Mo(PhEt)2 adsorbed on Mo(110), PhEt: ethylbenzene
functional: detailed balance with unit sticking on rev-vdW-DF2
remark: this method missed its lab check on binding energies
desorption rate constant at 200 °C, log10(k/s⁻¹): -5.5
desorption rate constant at 300 °C, log10(k/s⁻¹): -1.3
desorption rate constant at 400 °C, log10(k/s⁻¹): 1.5